| formula | symmetry | functional | remark | electron effective mass [m_e] |
|---|---|---|---|---|
| AlN$_3$Sc$_2$ | C2/m, no. 12 | DFT-LDA | - | 0.28 |
| Ge$_2$Sb$_2$SeTe$_4$ | Cm, no. 8 | r2SCAN meta-GGA | doubtful: the gap is so narrow that the bands may be inverted | 0.09 |
| Cd5Se2Te3 | I-4m2 | DFT (PBEsol) | - | 0.05 |
| GeO$_8$TiZr$_2$ | Cm, no. 8 | DFT (PBEsol) | - | 1.62 |